Computed values

distorted perovskite strontium hafnium sulfide was studied in r2SCAN, where its G equals 35.0 GPa, its Young's modulus equals 87.6 GPa, its transverse contraction ratio equals 0.25, its volumetric mass density equals 5.28 g/cm^3, its bulk modulus B equals 57.4 GPa and its elastic anisotropy index Aᵁ equals 0.69.

Within r2SCAN, Mg3NiAu4 in P4/mmm is found to have a G of 29.8 GPa, a Young's modulus of 81.9 GPa, a transverse contraction ratio of 0.37, a volumetric mass density of 11.6 g/cm^3, a bulk modulus B of 107 GPa and an elastic anisotropy index Aᵁ of 6.9.

Within r2SCAN+rVV10, Sr4BiTe3 in Pm-3m is found to have a G of 16.7 GPa, a Young's modulus of 42.9 GPa, a transverse contraction ratio of 0.29, a volumetric mass density of 5.22 g/cm^3, a bulk modulus B of 33.9 GPa and an elastic anisotropy index Aᵁ of 2.6.

Within r2SCAN, SrFeOS in P21/m is found to have a G of 31.6 GPa, a Young's modulus of 83.1 GPa, a transverse contraction ratio of 0.32, a volumetric mass density of 4.44 g/cm^3, a bulk modulus B of 71.5 GPa and an elastic anisotropy index Aᵁ of 3.4.

Within r2SCAN, NdMnSi2 in Cmcm is found to have a G of 68.4 GPa, a Young's modulus of 162 GPa, a transverse contraction ratio of 0.18, a volumetric mass density of 5.72 g/cm^3, a bulk modulus B of 84.2 GPa and an elastic anisotropy index Aᵁ of 0.22.

Within r2SCAN, FeNi2PdN in P4/mmm is found to have a G of 81.3 GPa, a Young's modulus of 216 GPa, a transverse contraction ratio of 0.33, a volumetric mass density of 8.89 g/cm^3, a bulk modulus B of 214 GPa and an elastic anisotropy index Aᵁ of 0.35.

Within r2SCAN, perovskite LaErO3 is found to have a G of 71.5 GPa, a Young's modulus of 186 GPa, a transverse contraction ratio of 0.30, a volumetric mass density of 7.89 g/cm^3, a bulk modulus B of 152 GPa and an elastic anisotropy index Aᵁ of 0.05.

Within r2SCAN, MgRh2Sn2 in P4/mbm is found to have a G of 43.9 GPa, a Young's modulus of 119 GPa, a transverse contraction ratio of 0.35, a volumetric mass density of 8.63 g/cm^3, a bulk modulus B of 133 GPa and an elastic anisotropy index Aᵁ of 0.62.

In the lab, Na2ZnSi2O6 (zinc chkalovite, Fdd2) shows a density of 3.1 g/cm³. Na2ZnSi2O6 in C2/c was studied in r2SCAN, where its G equals 33.8 GPa, its Young's modulus equals 88.4 GPa, its transverse contraction ratio equals 0.31, its volumetric mass density equals 3.03 g/cm^3, its bulk modulus B equals 73.8 GPa and its elastic anisotropy index Aᵁ equals 0.91.

Within r2SCAN, La6RhIrPt2 in R3 is found to have a G of 16.9 GPa, a Young's modulus of 44.4 GPa, a transverse contraction ratio of 0.31, a volumetric mass density of 8.12 g/cm^3, a bulk modulus B of 39.0 GPa and an elastic anisotropy index Aᵁ of 0.13.

Within r2SCAN, BaCuTe2O7 in Ama2 is found to have a G of 49.6 GPa, a Young's modulus of 126 GPa, a transverse contraction ratio of 0.27, a volumetric mass density of 6.09 g/cm^3, a bulk modulus B of 79.5 GPa and an elastic anisotropy index Aᵁ of 1.7.

Within r2SCAN, YO in R-3m is found to have a G of 52.1 GPa, a Young's modulus of 135 GPa, a transverse contraction ratio of 0.30, a volumetric mass density of 4.82 g/cm^3, a bulk modulus B of 111 GPa and an elastic anisotropy index Aᵁ of 0.43.

Within r2SCAN, Ca3Rh2Pd2As4 in P-3m1 is found to have a G of 33.0 GPa, a Young's modulus of 87.4 GPa, a transverse contraction ratio of 0.33, a volumetric mass density of 6.15 g/cm^3, a bulk modulus B of 77.9 GPa and an elastic anisotropy index Aᵁ of 0.48.

Within r2SCAN+U, BaMn2(P2O7)2 in P-1 is found to have a G of 41.7 GPa, a Young's modulus of 102 GPa, a transverse contraction ratio of 0.22, a volumetric mass density of 3.50 g/cm^3, a bulk modulus B of 55.1 GPa and an elastic anisotropy index Aᵁ of 0.75.

Within r2SCAN, Sc6HfZr2 in C2/m is found to have a G of 36.1 GPa, a Young's modulus of 91.7 GPa, a transverse contraction ratio of 0.27, a volumetric mass density of 4.82 g/cm^3, a bulk modulus B of 66.6 GPa and an elastic anisotropy index Aᵁ of 0.16.

Ti2PtC in R-3m was studied in r2SCAN, where its G equals 92.2 GPa, its Young's modulus equals 241 GPa, its transverse contraction ratio equals 0.31, its volumetric mass density equals 9.61 g/cm^3, its bulk modulus B equals 210 GPa and its elastic anisotropy index Aᵁ equals 1.5.

Within r2SCAN, Pd7Zn in I4/mmm is found to have a G of 48.9 GPa, a Young's modulus of 134 GPa, a transverse contraction ratio of 0.37, a volumetric mass density of 11.4 g/cm^3, a bulk modulus B of 179 GPa and an elastic anisotropy index Aᵁ of 1.4.

Ca2MgNi4As3 in P-4m2 was studied in r2SCAN, where its G equals 42.8 GPa, its Young's modulus equals 113 GPa, its transverse contraction ratio equals 0.32, its volumetric mass density equals 5.76 g/cm^3, its bulk modulus B equals 102 GPa and its elastic anisotropy index Aᵁ equals 0.34.

C13H10Br2FNO in P-1 was studied in r2SCAN+rVV10, where its G equals 3.7 GPa, its Young's modulus equals 10.0 GPa, its transverse contraction ratio equals 0.36, its volumetric mass density equals 1.90 g/cm^3, its bulk modulus B equals 12.1 GPa and its elastic anisotropy index Aᵁ equals 1.1.

ZnPO3F in P-1 was studied in r2SCAN, where its G equals 15.2 GPa, its Young's modulus equals 38.6 GPa, its transverse contraction ratio equals 0.27, its volumetric mass density equals 3.27 g/cm^3, its bulk modulus B equals 14.0 GPa and its elastic anisotropy index Aᵁ equals 9.7.

La3Mg7Rh4 in C2/m was studied in r2SCAN, where its G equals 23.3 GPa, its Young's modulus equals 62.5 GPa, its transverse contraction ratio equals 0.34, its volumetric mass density equals 5.46 g/cm^3, its bulk modulus B equals 65.8 GPa and its elastic anisotropy index Aᵁ equals 0.90.

Ti2TaFe3 in P4/mmm was studied in r2SCAN, where its G equals 86.4 GPa, its Young's modulus equals 220 GPa, its transverse contraction ratio equals 0.28, its volumetric mass density equals 9.09 g/cm^3, its bulk modulus B equals 164 GPa and its elastic anisotropy index Aᵁ equals 0.15.

beta-BaZr(PO4)2 was studied in r2SCAN, where its G equals 42.5 GPa, its Young's modulus equals 106 GPa, its transverse contraction ratio equals 0.25, its volumetric mass density equals 3.82 g/cm^3, its bulk modulus B equals 64.2 GPa and its elastic anisotropy index Aᵁ equals 0.82.

Hf4Al11Si in Pmmm was studied in r2SCAN, where its G equals 85.3 GPa, its Young's modulus equals 205 GPa, its transverse contraction ratio equals 0.20, its volumetric mass density equals 6.47 g/cm^3, its bulk modulus B equals 115 GPa and its elastic anisotropy index Aᵁ equals 0.10.